Formula, Space group, System, Method, Remark, Result
"NH₂/NH-terminated β-Si₃N₄(0001) (6.0 NH₂ nm⁻², 6.0 NH nm⁻²)", -, "band of the antisymmetric deformation of CH3 bonded to O (mixed with the antisymmetric deformation of CH3 bonded to C; 2 modes per cell) at the reacting site after the step N-H* + Hf(MeCp)2Me(OMe) → N-Hf(MeCp)2(OMe)* + CH4, slab model with a cell area of 1.5 nm²", rev-vdW-DF2, not checked against measurements; the product may have lower forms, per-cell infrared absorption intensity for light polarized normal to the surface 5.4 km/mol
Y₂B₃C₂, "Cmmm, No. 65", r2SCAN-optimized geometry with lattice parameters a < c < b, hybrid DFT (HSE06), -, Fermi velocity averaged over the Fermi surface 6.88 ×10⁵ m/s